DFT results

r2SCAN+SOC gives intermetallic MoNi₂Ru (P4/mmm, no. 123) a density of states within about 0.2 eV of the Fermi level of 1.520 states/eV per atom and a mean Fermi velocity of 2.634 10⁵ m/s.
BLYP predicts that AgK₂OI (P4/mmm, no. 123) (lattice fixed to that of K₂NaOI) has a calculated smallest direct gap of 0.941 eV.
r2SCAN+rVV10 gives ordered In₀.₃₇₅Ga₀.₆₂₅Se₀.₆₂₅S₀.₃₇₅ (P3m1, no. 156) ((0001) plane strained biaxially by +1.5%, remaining dimensions unchanged) a calculated band gap of 0.97 eV.
PET-MAD-S 1.6 (machine-learned potential) predicts that lithium gold telluride (LiAuTe) (P6₃mc, no. 186) has a bulk modulus of 53 GPa.